With PET-OMat-S (machine-learned potential), we obtain for ordered Hf0.5Zr0.5Pt6Ag in I4/mmm a transverse elastic wave velocity in the polycrystal of 1.997 km/s and a θD^el of 263.8 K.